Simulation summary

## P on Si's site with added H near the interface of Si4O5N2 on Si(001), 7.7 Å into the Si from interface 1
hybrid DFT (HSE06) results
remark: one site in one model; its depth differs with its charge
total spin moment in charge state +2: 0.00 μB

## hydrogen interstitial (H_i) in amorphous In-La oxide with In:La = 5:1, averaged over sites
HISS results
remark: a learned potential made the glass; not checked against measurements; some of its traps are shallow in r2SCAN, and may ionise in a larger cell
formation energy difference ΔEf (OH adjacent to two trapped electrons − hydride, q = -1): -0.62 eV

## HCOOH on Mo(110) at an initial Cp coverage of 2.3 nm⁻², slab cell with a surface area of 1.75 nm²
rev-vdW-DF2 results
net atoms-in-molecules (AIM) charge of the adsorbate: -1.06 e
ΔΦ_ads: 0.05 eV

## interfacial N at coincident Cu(111)/w-AlN(0001) (Al-terminated), energetically preferred site, 0.72 nm² of interface per solute atom, 13:9 surface cells matched at 13.9°, mismatch strain of -2.2% and -2.2% taken up by AlN
DFT (r2SCAN) results
remark: an idealized interface, with no sites tried inside the AlN
shortest N–Cu interatomic distance involving the solute: 1.93 angstrom
shortest N–Al interatomic distance involving the solute: 2.02 angstrom
minimum N-N distance from the solute: 2.63 angstrom
Bader charge of the N solute: -1.80 e
Voronoi volume of the N solute: 8.7 Å³

## amorphous In-Ga-Zn oxide (In:Ga:Zn = 2:1:3), Zn atom (bonded to 4 O; 3.64 Å from the defect) at an O vacancy (charge 0; the missing O was bonded to 2 In and 1 Zn; nearest metals In at 1.7 Å, In at 2.2 Å, Zn at 2.4 Å, In at 3.0 Å and In at 3.1 Å)
DFT (r2SCAN) results
remark: such values missed their lab check; a learned potential made the glass
electric quadrupole interaction constant C_Q(⁶⁷Zn): 12.6 MHz
quadrupole asymmetry parameter η: 0.86

## hydroxylated m-HfO2(-111) surface (OH coverage: 2.3 nm⁻² terminal, 2.3 nm⁻² bridging), band of the bend of OH bonded to Hf and Mo (the higher in wavenumber of 2 such; one mode per cell) at the reacting site after the step O-MoF5* + H2O → O-MoF4(OH)* + HF (earlier: MoF6 binds at O-H and loses F as HF), 1.3 nm² per periodic cell
DFT (PBEsol) results
remark: such values missed their lab check in r2SCAN+rVV10; other bonds also changed, which the equation doesn't show; the product may have lower forms
harmonic vibrational frequency: 915 cm^-1

## GaAs, complex of Be replacing Ga and Si replacing Ga (BeGa–SiGa), most stable configuration of each charge state
DD-r2SCAN results
defect relaxation volume for q = 0: -15.4 Å³
biaxial strain coefficient of the defect formation energy ((001) plane, tensile positive), lowest value over all orientations, charge state 0: 82 meV/%
largest (most positive or least negative) strain derivative of the formation energy among defect orientations, (001) biaxial tension, q = 0: 83 meV/%
strain derivative of the defect formation energy under uniaxial tension along [110], charge state 0: 41 meV/%

## perovskite SrTiO3 with 4 Bi for Sr and 4 Sc for Ti in 8 formula units, one quasi-random cell, stress-free, space group Cc, pseudocubic axes a ≤ b ≤ c
r2SCAN+rVV10 results
remark: not checked against measurements
a-axis length: 3.969 angstrom
b: 4.007 angstrom
length of lattice vector c: 4.007 angstrom
volume per f.u.: 63.74 Å³
average cation–anion–cation bond angle between linked octahedra: 157.7 degrees
max. cell-angle deviation from 90°: 0.4 degrees

## ordered In0.25Al0.75P [P-43m, No. 215], C in an interstitial position (C_i), ordered alloy, chemical potentials referenced to the elemental phases
r2SCAN with HSE06 band edges results
remark: a lower state may be missing; not checked against measurements
ΔHf (EF = E_VBM + Eg/2): 4.12 eV
ground-state defect charge for EF − EV = Eg/2: 1 e

## encounter complex in the gas-phase protolytic reaction of BBr3 with HN(CH3)2 yielding BBr2N(CH3)2 and HBr, multiplicity = 1
PW6B95-D3(BJ)//ωB97X-D3(BJ) results
remark: not checked against measurements
enthalpy relative to the separated reactants at 298 K: -135.1 kJ mol⁻¹

## O vacancy in amorphous In2O3 (in cells of 150 atoms)
DD-PBE0 results
remark: a learned potential made the glass; not checked against measurements; only 11 of 24 sites gave a value; leaves out sites that trap nothing; some of its traps are shallow in r2SCAN, and may ionise in a larger cell
standard deviation among sites of the +2/0 charge transition level, both charge states confined to one site: 0.31 eV

## luzonite-type Ga0.75Al0.25As, Fe in an interstitial position (Fe_i), alloy with ordered site occupancies
r2SCAN with HSE06 band edges results
remark: a lower state may be missing; such peaks were too low in GaN
PL peak position for radiative hole capture by the 0 charge state: 0.92 eV